Calculated properties

| compound | case | functional | calculated electronic band gap [eV] | experiment |
|---|---|---|---|---|
| beta-B2Mo | at 10 GPa | PBEsol+DMFT | 0.00 | B2Mo (hexagonal, P6/mmm) at ambient pressure: band gap = 0 eV (metallic, no gap) |